DFT results

crystal & system & method & remark & segregation energy from a substitutional site in bulk Al (negative if bound) [eV] \\
\hline
Zn-doped Al Σ5 (310)[001] symmetric tilt grain boundary (fcc) & replacing Al at the most compressed boundary site, coverage of one solute atom per 1.01 nm² & r2SCAN meta-GGA & this method missed its lab check & 0.01 \\